formula & case & method & remark & result \\
\hline
N2O adsorbed on Si(111), with one H on each top Si atom & coverage 0.87 per nm², intact & r2SCAN+rVV10 & at best metastable, as a reacted form is lower in r2SCAN+rVV10 & smallest interatomic distance between non-bonded adsorbate N and surface H atoms 2.75 Å; largest change in N-O bond length on adsorption 0.001 Å; largest change in d(N–N) from the free to the adsorbed molecule 0.000 Å \\
Mo(NMe2)4 adsorbed on α-cristobalite SiO2(101) with 2.4 OSiMe3 and 2.4 OH per nm² & molecularly adsorbed at 0.61 per nm² & r2SCAN+rVV10 & one of several forms of this termination & smallest interatomic distance between non-bonded adsorbate N and surface H atoms 2.41 Å; largest change in Mo-N bond length on adsorption 0.010 Å \\